DFT results

- CsGaS<sub>3</sub> (No. 9), temperature: 300: Boltzmann equation in PET-MAD, on a structure that the potential relaxed and DFT didn't lattice thermal conductivity along the most conductive direction at 300 K from the Boltzmann transport equation with a machine-learned potential 0.61 W/m·K, orientation-averaged phonon thermal conductivity at 300 K excluding phonon-isotope scattering (BTE with MLIP force constants) 0.39 W/m·K, proportion of heat-carrying phonon scattering due to 4-phonon interactions at 300 K (Peierls-Boltzmann equation, machine-learning force field) 19 %